DFT results

* wurtzite-type Al₀.₆₇Sc₀.₃₃N with magnesium substituted on 4.17% and silicon on 4.17% of the cation sites, stress-free, one quasi-random Al28Sc16Si2Mg2N48 cell: LDA ε_⊥^S (static, E ⊥ c) 9.86, ε_∥(0) for E ∥ c at fixed strain 13.71
* Hf₀.₅Zr₀.₅O₂:Mg (6.25 cat%) in the monoclinic P21/c phase with compensating V_O on 3.12% of sites, clamped to the polar phase's (001) plane at +2% biaxial strain, in its own lowest orientation, one quasi-random Hf15Zr15Mg2O62 cell: HSE06 on r2SCAN+rVV10 geometries (remark: not checked against measurements) calculated bandgap energy (counting any defect levels) 5.2 eV
* amorphous SiO₂ with a methylated surface, used as a model of SiOCH, having 2.8 Si-CH₃ and 1.4 OH per square nanometer, full inhibitor layer of (dimethylamino)trimethylsilane (bound by SiMe3(NMe2) + H* → SiC3H9* + C2H7N), 1.45 nm² cell, 0.7 molecules per nm²: r2SCAN+rVV10 (remark: another form might fill its gaps; one patch of a glass that a learned potential made; the slab may have a lower form) van der Waals footprint of the molecules as a fraction of the surface area 0.20, maximum gap diameter, d_max 10.4 angstrom, mean vertical distance from the surface to the molecules' topmost atoms 3.1 angstrom
* layered hexagonal phase of AlN with a scandium cation fraction of 8.33%, constrained to stay flat, clamped to the wurtzite phase's (0001) plane at -3% biaxial strain, one quasi-random Al44Sc4N48 cell: r2SCAN (remark: not checked against measurements) a 3.051 angstrom, unit-cell edge c 4.629 angstrom